DFT results

| crystal | space group | method | result |
|---|---|---|---|
| monoclinic Pb2CdO2BrCl | Cm | r2SCAN+rVV10 shifted to the HSE06 gap | refractive index (589 nm, 57° from c) 2.23; principal refractive index at 589 nm (24° from a) 2.27; nb(589 nm) 2.29 |
| orthorhombic LiUSn2S5 (lithium uranium tin sulfide) | Cmc21 | r2SCAN+rVV10 shifted to the HSE06 gap | refractive index n along [100] at λ = 589 nm 3.39; nb(589 nm) 3.44; c-axis refractive index at 589 nm 2.92 |